{"formula": "reaction of adsorbed NH₃ with adsorbed O to give adsorbed NH₂ and adsorbed OH on Ru(0001) pre-covered with 5.9 O atoms per nm²", "case": "periodic surface cell of 1.02 square nanometres", "xc": "RPBE//rev-vdW-DF2", "transition-state energy relative to the separately adsorbed reactants [eV]": 1.31, "activation barrier for the back reaction starting from separately adsorbed products [eV]": 0.42, "transition-state destabilization relative to the clean surface, both energies referenced to the gas (positive = less stable) [eV]": 0.56}